LaCu2BiO2Te2 (space group Cmm2)
functional: DFT (PBEsol)
onset of strong absorption (10 per μm): 1.511 eV
reflectance at 589 nm: 40.47 %
refractive index at 589 nm: 4.086
extinction coefficient at 589 nm: 1.260
refractive index at 193 nm: 1.482
extinction coefficient at 193 nm: 2.240

SiH4 (space group I-43m)
functional: HLE17
onset of strong absorption (10 per μm): 8.822 eV
reflectance at 589 nm: 3.069 %
refractive index at 589 nm: 1.425
extinction coefficient at 589 nm: 0.000
refractive index at 193 nm: 1.608
extinction coefficient at 193 nm: 0.000